DFT results

When Ga3Zn4Ca2Si (space group #115) is calculated with DFT (LDA), the electronic DOS in a window of about ±0.4 eV centered on the Fermi energy is 0.307 states/eV per atom. We ran DFT (LDA) on the V_Ge^0 defect (site 2 of 11) in Sn2Ge11Si3 (space group #6) (32-atom cell, from the pure elements) (remark: doubtful: a label or description may not fit the structure that was computed) and found that its formation enthalpy is 1.67 eV. When the (100) surface of TiAl8 (space group I4/mmm) (8.6 Å film) is calculated with DFT (LDA), the WF is 4.04 eV. We ran PET-MAD-S 1.6 (machine-learned potential) on Ga2BAs2Sb (space group Imm2) and found that its bulk modulus B0 is 76 GPa.